Calculated properties

AlMeCl2 adsorbed on hydroxylated monoclinic ZrO2(-111), with 4.5 bridging OH per nm², associative (non-dissociative) adsorption at 0.75 nm⁻² / r²SCAN+rVV10 (remark: a bond of the surface opens) / total Bader charge summed over the adsorbate atoms, net of nuclear charge 0.12 e / adsorbate-induced shift of the vacuum level 0.63 eV
an N dangling bond (backed by two Si) near the interface of Si3N4 on Si(001), 4.3 Å into the amorphous Si3N4 from interface 2, total charge 0, reaction: N• + H2 → N-H + H / RPBE + transition-state theory with a kT/h prefactor (remark: one path at one site in one model; not checked against measurements) / log10 of the ZPE-corrected reverse rate constant in s⁻¹ at 125 °C 9.8 / log10 of the ZPE-corrected reverse rate constant in s⁻¹ at 400 °C 11.3
glassy Al2O3, reaction Al-O + NH3 → Al-NH2 + H-O of one molecule with one Al-O bond, one representative bond of length 1.91 Å between the attacked Al (bound to 5 O) and the departing O (bound to 4 Al, at 91°, 92° and 156° to the bond) / r²SCAN+rVV10 (remark: a learned potential made the glass; other bonds change too; rough, as the saddle's unstable mode wasn't resolved; the attacked bond doesn't fully break) / ZPE correction to the TS energy (relative to the gas-phase molecule and the empty glass) 0.11 eV
non-crystalline In-Ga oxide of metal composition In:Ga = 3:1, O atom (bonded to 3 In; 2.77 Å from the defect) at an O vacancy holding one H (charge +1; as H on metal; the missing O was bonded to 1 In and 2 Ga; nearest metals Ga at 1.8 Å, Ga at 2.2 Å, In at 2.3 Å, In at 3.2 Å and Ga at 3.2 Å) / r²SCAN (remark: such values missed their lab check; a learned potential made the glass) / ¹⁷O quadrupolar coupling constant C_Q 5.93 MHz / electric field gradient asymmetry parameter 0.35